Simulation summary

TlCdI3 in Pnma, #62 / HSE06 / theoretical smallest direct gap 2.92 eV / theoretical Eg (with SOC) 2.56 eV / theoretical SOC-corrected minimum direct gap 2.69 eV
ErCl3 in C2/m / r2SCAN+rVV10 (remark: 4f levels left out) / theoretical smallest direct gap 5.27 eV
Rb5LaO4 in Pmmn, #59 / HSE06 / theoretical smallest direct gap 2.80 eV / theoretical Eg (with SOC) 2.79 eV
Na2CaNpF8 in I-4m2 / HSE06 / theoretical smallest direct gap 4.14 eV
Y2O2Te in P6_3/mmc, #194 / HSE06 / theoretical smallest direct gap 1.50 eV / theoretical Eg (with SOC) 1.19 eV / theoretical SOC-corrected minimum direct gap 1.19 eV
C6H3ClF5N in P-1, #2 / HSE06 / theoretical smallest direct gap 5.06 eV / theoretical Eg (with SOC) 4.93 eV
K5SnSb3 in P2_1/c, #14 / HSE06 / theoretical smallest direct gap 1.15 eV / theoretical Eg (with SOC) 1.04 eV / theoretical SOC-corrected minimum direct gap 1.04 eV
BaScBS4 in P21/m / HSE06 / theoretical smallest direct gap 2.54 eV / theoretical Eg (with SOC) 2.39 eV